Calculated properties

Compound  Space group  System  Method  Remark  Result
In on Hf's site near the interface of amorphous HfO2 on amorphous In2O3  -  0.4 Å into the amorphous HfO2 from interface 1, at a site bonded to 6 O  HSE06  one site in one model; this method missed its lab check  isotropic O-17 hyperfine coupling of the atom with the most spin (charge state 0) -51.5 MHz
wurtzite GaN with Sr on 4.17% of the cation sites and Ti on 4.17% of the cation sites  -  stress-free, one quasi-random Ga44Sr2Ti2N48 cell, uniform polarization reversal through the layered hexagonal structure  r²SCAN  not checked against measurements  switching barrier 447.2 meV per formula unit; energy of the reversed state relative to the start, with the dopants left in place 4.0 meV per formula unit; spontaneous polarization (half the charge switched along c) 130.2 μC/cm²
α-cristobalite SiO$_2$(101) surface with 4.9 single silanol groups per nm²  -  band of the Hf-O stretch of OH bonded to Hf and O (mixed with the skeletal bend at O bonded to Hf and O; one mode per cell) at the reacting site after the step O-HfCl3* + H2O2 → O-HfCl2(OOH)* + HCl (earlier: HfCl4 binds at O-H and loses Cl as HCl), 1.6 nm² cell  HSE06-D3(BJ)  the product may have lower forms  mean length of the stretching bonds 2.247 Å
a-In-Ga-O (cation ratio In:Ga = 1:1)  -  O atom (bonded to 1 In and 3 Ga at 1.85 to 2.42 Å), defect-free, quenched sample 5  r²SCAN with semicore states  such values missed their lab check; a learned potential made the glass  quadrupole coupling C_Q of ¹⁷O 3.50 MHz
clean Al(111)  -  ordered monolayer of the thiol C10H5F17S (R-SH → RS* + ½ H2, R = 1H,1H,2H,2H-perfluorodecyl), 2.9 molecules per nm², 1 per cell  optB88-vdW on rev-vdW-DF2 geometries  this kind of calculation missed its lab check; such changes were mostly too negative; noisy by about 0.05 eV; a thicker slab binds a little more weakly  change in work function on coating 0.29 eV
isolated Mo adatom on Cu(100) with 25% W in the top layer  -  -  GGA-PBEsol  a lower site may have been missed; probably depends on the cell's size; the added element's arrangement is assumed  distance to the nearest W atom (at the easiest hop's saddle) 2.18 Å; height above the clean surface's outermost atom (at the easiest hop's saddle) 1.42 Å; Bader charge (at the easiest hop's saddle) 0.25 e; magnitude of its Hirshfeld spin moment (at the easiest hop's saddle) 0.00 μB
ordered Hf$_{0.5}$Zr$_{0.5}$O$_2$  Cmmm  point defect Rh$_{\mathrm{Hf}}$  DD-RSH-CAM  -  distance from the Rh atom to its nearest neighbour, O (charge 0) 1.98 Å; displacement of the Rh atom from the lattice site (charge 0) 0.00 Å; distance from the Rh atom to its nearest neighbour, O (charge -1) 2.07 Å; displacement of the Rh atom from the lattice site (charge -1) 0.00 Å; distance from the Rh atom to its nearest neighbour, O (charge -2) 2.12 Å; displacement of the Rh atom from the lattice site (charge -2) 0.00 Å
CH$_3$CH$_2$I* → C$_2$H$_5$* + I* on Ir(111) precovered with 7.8 CO/nm²  -  1.03 nm² cell  rev-vdW-DF2  the barrier may be too high, as the path starts above the reactants' lowest state; the layer rearranges into a higher form than its reference, and a lower one may exist; further bonds break past the saddle  C-I distance in the transition state (breaking bond) 2.96 Å; magnitude of the transition state's imaginary frequency (rigid slab) 164 cm-1; net Bader charge on the adsorbate in the transition state 0.30 e; zero-point correction to the forward barrier -0.17 eV
Mg1 O1  Fm-3m  F$_{\mathrm{O}}$–Ti$_{\mathrm{Mg}}$ center, charge 0, spin 3/2, about Cs symmetry, nucleus: Mg with 5 O at 2.03 to 2.13 Å, 2.93 Å from the atom with the most spin, mean of 2 alike  r²SCAN on HSE06 geometries  the isotropic part lacks core polarization  isotropic ²⁵Mg hyperfine coupling a -7.83 MHz; axial ²⁵Mg hyperfine coupling b (A∥ = a + 2b) -0.62 MHz
wurtzite ZnO with Ga on 12.5% of the cation sites and compensating vacancies on 6.25% of the cation sites  -  stress-free, one quasi-random Zn39Ga6O48 cell  r²SCAN  not checked against measurements  static permittivity perpendicular to c (at fixed strain) 8.61; static permittivity along c (at fixed strain) 9.85
dissociation of adsorbed HCO into CO* and H* on Si-terminated Mo$_5$Si$_3$(110)  -  -  RPBE//rev-vdW-DF2  not checked against measurements  reaction energy (each species adsorbed separately) -0.91 eV
monoclinic ZrO$_2$  P2$_1$/c  F$_{\mathrm{O}}$–F$_{\mathrm{i}}$ center, charge -1, spin 1/2, on the O site with 3 Zr at a mean 2.09 Å, about C1 symmetry, nucleus: Zr with 6 O at 2.03 to 2.30 Å and 1 F at 2.34 Å, 3.42 Å from the atom with the most spin  HSE06  hardly checked against measurements for such a metal; the orbital term is left out, and may be large; the isotropic part lacks core polarization  axial ⁹¹Zr hyperfine coupling b (A∥ = a + 2b) -0.89 MHz
In1 P1  F-43m  Mg_In at the In core of the 90° Shockley partial dislocation, Burgers vector 1/6⟨112⟩, line along ⟨110⟩, glide plane (111), core structure: glide set, with the double-period reconstruction, one defect per 16.7 Å of line  HSE06 on r²SCAN geometries  not checked against measurements; includes the potential of a charged line, which depends on the cell  transition level above the bulk valence band (+1/-1, at the core) 1.12 eV
gas-phase dissociative ionization e⁻ + P(SiMe3)Cl2 → PCl2 + SiMe3⁺ + 2 e⁻  -  -  ωB97M-V//ωB97X-D3(BJ)  not checked against measurements  thermochemical threshold energy at 0 K 9.03 eV
a-CaMgSi$_2$O$_6$  -  reaction Ca-O + H2 → Ca-H + H-O of one molecule with one Ca-O bond, at one 2.36 Å bond picked as typical, with the attacked Ca bonded to 6 O, and the leaving O to 1 Si, 1 Mg and 1 Ca at angles of 104° and 129° to the bond, with the molecule beside it, before it reacts  r²SCAN+rVV10  a learned potential made the glass  distance from the attacked Ca to the leaving O 2.36 Å; distance from the attacked Ca to the molecule's attacking H 2.67 Å; distance from the molecule's attacking H to the transferred H 0.75 Å; distance from the leaving O to the transferred H 3.70 Å
a-In-Ga-O (cation ratio In:Ga = 2:1)  -  O atom (bonded to 2 In and 1 Ga at 1.81 to 2.20 Å), defect-free, quenched sample 5  r²SCAN with semicore states  such values missed their lab check; a learned potential made the glass  quadrupole coupling C_Q of ¹⁷O 5.48 MHz
adsorbate-free 4H-SiC(11-20) surface  -  C atom (bonded to 3 H and N; the higher in binding energy of 2 such) of intact adsorbed SiMe3(NMe2), coverage 0.93 per nm²  r²SCAN ΔSCF on r²SCAN+rVV10 geometries  its lab check passed, but had no case like this; at best metastable, as a reacted form is lower  core-level C 1s binding energy (from the vacuum level of the adsorbate-free surface, calibrated to one measured line) 291.31 eV; core-level C 1s binding-energy shift (relative to the substrate's own line) 3.50 eV; initial-state part of the C 1s shift (relative to the substrate's own line) 2.06 eV; final-state (screening) part of the C 1s shift (relative to the substrate's own line) 1.44 eV
Zn-substituted AlAs (F-43m, 1.56% Zn occupancy on the Al site, 3.4×10²⁰ cm⁻³)  -  periodic array of neutral dopants, at the undoped r2SCAN lattice, site symmetry -43m  r²SCAN  not checked against measurements  mean nearest-neighbor distance of Zn 2.456 Å; displacement of Zn from the lattice site 0.00 Å; mean nearest-neighbor distance of the replaced atom in the undoped host 2.459 Å
hexagonal SiC (4H, P6₃mc) with 3.0×10²¹ Mg atoms/cm³ occupying 6.25% of the C positions  -  periodic array of neutral dopants, site beside 4 Si (quasi-cubic), at the undoped r2SCAN lattice, site symmetry 1, no spin-orbit coupling  TASK on r²SCAN geometries  not checked against measurements; the structure may be peculiar to so small a cell; another form is close in energy, and other methods may prefer it  calculated mean energy of the lowest impurity band in the gap (above the valence band edge) 1.10 eV; calculated bottom of the lowest impurity band in the gap (above the valence band edge) 0.53 eV; calculated top of the lowest impurity band in the gap (above the valence band edge) 1.54 eV; filling of the lowest impurity band in the gap 100 %; share on Mg of the lowest impurity band in the gap 5 %; share on Mg's neighbors of the lowest impurity band in the gap 50 %
monoclinic HfO$_2$  -  F$_{\mathrm{O}}$–In$_{\mathrm{Hf}}$ center, charge +1, spin 1/2, on the O site with 3 Hf at a mean 2.08 Å, about C1 symmetry, nucleus: O with 3 Hf at 2.04 to 2.16 Å, 2.69 Å from the atom with the most spin  PBEsol on HSE06 geometries  -  isotropic ¹⁷O hyperfine coupling a -7.03 MHz; axial ¹⁷O hyperfine coupling b (A∥ = a + 2b) -17.5 MHz; quadrupole coupling eQVzz/h of ¹⁷O -1.74 MHz; net spin on the atom (in its Voronoi cell) 0.113 electrons
(-111) HfF$_4$ surface  -  reaction Hf(CH3)2* + F* + CH4(g) → Hf(CH3)3* + HF(g) at a top Hf atom (originally bonded to 6 F), 1.78 nm² cell  RPBE//r²SCAN+rVV10  not checked against measurements  reaction energy of the ligand's uptake 3.00 eV
thermal ALD of Rh on Rh(100) from RhCp(CO)2, then H2  -  doses: 10 Pa for 2 s then 100 Pa for 10 s, with 5 s purges  a mean-field microkinetic model on optB88-vdW//rev-vdW-DF2 (worse than guessing on published processes)  this model missed its lab check; the precursor already loosens a ligand as it lands; the model has no sink for the precursor's carbon, so any that stays limits growth; self-limited growth, with solid C favoured  net Rh growth per cycle (200 °C) 1.1 atoms/nm²; net Rh growth per cycle (300 °C) 2.3 atoms/nm²; net Rh growth per cycle (400 °C) 1.9 atoms/nm²
(001)-oriented anatase TiO$_2$ after surface hydroxylation (4.7 × 10¹⁴ terminal OH groups/cm²)  -  Cl atom (bonded to Si, and to Ti of the surface; accepting an H bond from O; one of 2 alike) of intact adsorbed Si(nPr)Cl3, coverage 0.78 per nm²  PBEsol ΔSCF on r²SCAN+rVV10 geometries  its lab check passed, but had no case like this; the real surface's full reconstruction is left out  core-level Cl 2p3/2 binding energy (from the vacuum level of the adsorbate-free surface, calibrated to one measured line) 204.43 eV
amorphous Ti$_{47}$N$_{33}$O$_{20}$ with one added Sn atom  -  relaxed from the largest voids, mean over sites  r²SCAN  a learned potential made the glass  Bader charge of Sn (at the easiest hop's saddle) -0.29 e; Bader volume of Sn (at the easiest hop's saddle) 25.9 Å³; magnetic moment of Sn (at the easiest hop's saddle) 0 μB; distance from Sn to its nearest atom (at the easiest hop's saddle) 2.37 Å
reaction O2* → 2 O* on Si/Ti-terminated C54-TiSi2(131) (axes a < b < c)  -  -  optB88-vdW//rev-vdW-DF2  not checked against measurements  reaction energy (each species adsorbed separately) -5.53 eV
diamond cubic Si  Fd-3m  Zn$_{\mathrm{Si}}$–Si$_{\mathrm{i}}$ center, net spin 0 μB at charge +2 and 1 μB at charge +1  r²SCAN  it has rearranged away from the named sites; such values missed their lab check  emission width at 0 K (electron capture at charge +2) 0.04 eV
B2 Nb1  P6/mmm  tin interstitial migration  RPBE on r²SCAN geometries  not checked against measurements  migration barrier (within the (001) plane) 2.02 eV; upper bound on the migration barrier (in all three dimensions) 4.66 eV; solution energy at the highest saddle (against bulk Sn) 14.60 eV; energy of the true interstitial above the lowest form, where it takes a host atom's site 0.57 eV; migration barrier as a true interstitial, never resting on a host atom's site 4.19 eV
HfCl$_4$ + Si$_2$Cl$_6$ → Hf(SiCl$_3$)Cl$_3$ + SiCl$_4$ (silylation, gas phase)  -  -  transition-state theory with Eckart tunneling on PW6B95-D3(BJ)//ωB97X-D3(BJ)  not checked against measurements  log10 of the rate constant in cm³ molecule⁻¹ s⁻¹ (100 °C, high-pressure limit) -38.3; log10 of the rate constant in cm³ molecule⁻¹ s⁻¹ (200 °C, high-pressure limit) -33.5; log10 of the rate constant in cm³ molecule⁻¹ s⁻¹ (300 °C, high-pressure limit) -30.2; log10 of the rate constant in cm³ molecule⁻¹ s⁻¹ (400 °C, high-pressure limit) -27.9
Si dangling bond (backed by three N) after S addition, near the interface of Si$_3$N$_4$ on the polar faces of GaN  -  1.0 Å into the amorphous Si3N4 from interface 2, the N face, (000-1), of GaN against Si3N4  TASK  one site in one model; a metastable level in HSE06; a lower structure may be missing; the passivant also bonds to other atoms; the same calculation in HSE06 missed its lab check  transition level above valence band of GaN (0/-1) 1.18 eV
β-Ga$_2$O$_3$  C2/m  Ti$_{\mathrm{Ga}}$–Zn$_{\mathrm{Ga}}$ center, charge +1, spin 1/2, on the Ga site with 4 O at a mean 1.84 Å and the Ga site with 6 O at a mean 2.00 Å, about C1 symmetry, nucleus: Ga with 4 O at 1.83 to 1.87 Å, 3.29 Å from the atom with the most spin  PBEsol on HSE06 geometries  -  quadrupole coupling eQVzz/h of ⁶⁹Ga 18.7 MHz; net spin on the atom (in its Voronoi cell) -0.001 electrons
bixbyite In2O3  Ia-3  Si on In's site next to a vacancy of In, charge -2, C1 symmetry, local vibrational mode: the 2nd highest of 4  HSE06 at r²SCAN's lattice  its lab check passed, but had no case like this  harmonic wavenumber 866 cm-1
third transition state in the aqueous cleavage of the Si-O bond of Si(OH)3-OB(OH)3⁻ (a cluster model of borosilicate glass) by H2F3⁻  -  3 further explicit waters, etchant at 1 mol/L, associative path; at this point: Si-O breaks  B3LYP-D4/C-PCM  continuum solvation is poor at so high a charge  Si-O distance (bond to the leaving group) 2.255 Å; magnitude of the imaginary frequency 128 cm-1